| compound | space group | case | method | remark | ΔE_f [eV] |
|---|---|---|---|---|---|
| ordered Hf2In0.5Ga0.5 | P4/mcc, No. 124 | neutral point defect Hf_Ga, 24-atom cell, chemical potentials of the pure elements | r²SCAN+rVV10 | doubtful: it includes the strain energy of another functional's geometry | 2.24 |
| CuNiCo2 | P3m1, No. 156 | neutral point defect Ni_Cu, 36-atom cell, chemical potentials of the pure elements | r²SCAN | - | -0.10 |